Task: estimate the r²SCAN result for an O atom (neighbours Ga at 1.81 Å (which has 3 O), Zn at 1.96 Å (4 O), In at 2.07 Å (5 O); 2.7 Å from the defect) at an O vacancy (charge +1; the missing O was bonded to 2 In, 1 Ga and 1 Zn; nearest metals Zn at 1.7 Å, Ga at 1.9 Å, In at 2.3 Å, In at 2.7 Å and Zn at 3.8 Å) in a-InGaZnO4 (low density, 5.53 g/cc) (remark: not checked against measurements; a learned potential made the glass; this form is never the stable one in HSE06).
Answer: isotropic ¹⁷O hyperfine constant a_iso -26.9 MHz, principal ¹⁷O HFCC (smallest in magnitude) -13.2 MHz, ¹⁷O hyperfine tensor eigenvalue of second-largest magnitude -13.5 MHz and ¹⁷O hyperfine coupling Azz (largest-magnitude principal value) -53.9 MHz

Q: What does HSE give for an Al–Cu defect pair (Al_Si–Cu_i) in quartz (SiO2) in #154 (charge +1, spin 1/2, about C1 symmetry, nucleus: Cu with 3 O at 1.86 to 1.99 Å, part of the defect and with the most spin) (remark: transition-metal guests' couplings missed their lab check; the orbital term is left out, and may be large)?
A: The dipolar ⁶³Cu hyperfine coupling A_dip (A∥ = A_iso + 2A_dip) is -266 MHz.

Q: What does r2SCAN with HSE06 band edges give for Ti on Hf's site in HfO2 in Pca21 (with the pure elements as reservoirs) (remark: not checked against measurements)?
A: The E_form (EF at midgap) is 1.90 eV and the preferred defect charge q with the electron chemical potential at mid-gap is 0.00 e.

Task: estimate the r2SCAN+rVV10 + harmonic transition-state theory on rescaled rev-vdW-DF2 geometries and vibrations result for inward diffusion of N at the Ru(10-10) surface (1.4 N atoms/nm², from its most stable site up to 2.15 Å deep to that 2.15 to 4.3 Å deep).
Answer: log₁₀(k/s⁻¹) at 200 °C -12.1, log₁₀(k/s⁻¹) at 300 °C -7.8 and log₁₀(k/s⁻¹) at 400 °C -4.7

Q: What does r2SCAN (VASP) give for interstitial He at the I3 (T2) stacking fault on (0001) in Si in P63/mmc (charge 0) (remark: not checked against measurements)?
A: The segregation energy at the most favorable site in or next to the fault (negative if bound) is -0.003 eV.

Task: estimate the r2SCAN ΔSCF on r2SCAN+rVV10 geometries result for a surface Mo atom (bonded to 10 Mo, and to Hf of the adsorbate; level with the adsorbate-free surface's top heavy atom) beside the adsorbed product of the step Hf(NMe2)4 → Hf(NMe2)3* + NMe2* on bare Mo(110) (coverage 0.89 per nm²) (remark: its lab check passed, but had no case like this; the product may have lower forms).
Answer: BE(Mo 3d5/2) relative to the Fermi edge with single-line experimental calibration 227.52 eV, Mo 3d5/2 CLS relative to the substrate component -0.38 eV, initial-state Mo 3d5/2 chemical shift referenced to the substrate signal -0.36 eV and core-hole screening contribution to the Mo 3d5/2 BE shift relative to the substrate signal -0.02 eV